When superfluorous phase B (Mg10Si3O14F4) is calculated with DFT (r2SCAN), the vibrational free energy at 50 K is 81 meV/atom, the vibrational free energy at 100 K is 81 meV/atom, the vibrational free energy at 200 K is 76 meV/atom, the vibrational free energy at 298 K is 66 meV/atom, the vibrational free energy at 600 K is -1 meV/atom and the vibrational free energy at 1000 K is -142 meV/atom.

When CuAlTeSe (Cc) is calculated with DFT (r2SCAN), the mass-specific heat capacity at 300 K is 0.316 J/g·K.